First-principles data

rock-salt SrTe (Fm-3m) / r2SCAN+rVV10 / D_calc 4.83 g/cc / energy relative to competing phases -338 meV/atom / cohesive energy 4.26 eV per atom [experiment: density = 4.83 g/cm³ (rock-salt), cohesive energy = 660 kJ/mol (heats of formation)]